First-principles data

According to Stillinger-Weber (force field), ordered Cd0.5Zn0.5Te (space group #156) has an atomic volume of 31.0 Å³/atom.
At the DFT-PBEsol level, RbLiTa2O6 (space group #225) shows a me* of 0.39 mₑ.
At the GW (G0W0@PBE) level, perovskite KZnF3 (space group #221) (-1.5% axial strain in the [001] direction) shows a calculated VBM–CBM gap of 7.28 eV.
At the DFT-HSE06 level, AlBN2 (space group #187) shows a calculated direct band gap of 3.706 eV.
At the rev-vdW-DF2 level, AlB5N6 (space group Amm2) (at 4.5 GPa) (remark: doubtful) shows a direction-averaged hole mass mh (harmonic mean) of 1.138 mₑ.
According to DFT-PBE, K4AgAuBi2 (space group C2/m) (-0.5% biaxial strain in the (100) plane) has a direction-averaged hole mass mh (harmonic mean) of 1.163 mₑ, a ΔE vs. the undeformed cell of 0.176 meV/atom and an average in-plane normal stress (+ tensile, − compressive) of -0.114 GPa.
According to r²SCAN+D3(BJ), Bi3Sb3Se4S2 (space group #156) has a N(E) within ~0.4 eV of EF of 0.133 states/eV per atom.
At the MS2 level, KMgAs (space group #129) (under biaxial strain of -1.5% in the (100) plane) shows a calculated VBM–CBM gap of 1.71 eV.
According to SevenNet-l3i5 (machine-learned potential), Cd2SnGeO6 (space group #146) has a VRH shear modulus G of 70.17 GPa, an E_VRH of 182.4 GPa, a stiffness matrix element C11 of 293.2 GPa, a stiffness matrix element C12 of 138.7 GPa, a stiffness matrix element C13 of 96.11 GPa and a stiffness matrix element C33 of 178.2 GPa.
At the PET-MAD-S 1.6 (machine-learned potential) level, NbCrGe (space group P-62m) (+4.5% uniaxial strain along [0001], other dimensions held) shows a ΔE vs. the undeformed cell of 23.85 meV/atom and a σ_uniaxial (tensile > 0) of 10.99 GPa.
At the rev-vdW-DF2 level, ordered Ge0.2Si0.8C (space group #160) (at 3 GPa) shows a cell length a of 2.697 angstrom, a lattice parameter c of 50.49 angstrom, a ρ of 3.837 g cm⁻³, a mean nearest-neighbour (NN) spacing of 1.882 angstrom, a minimum distance from Ge to its nearest neighbors of 2.579 angstrom and a largest Ge–ligand distance in the first coordination shell of 2.697 angstrom.
According to DFT-PBE, Cd2Re2O7 (space group #227) has a net spin moment of 0.12 μB/atom.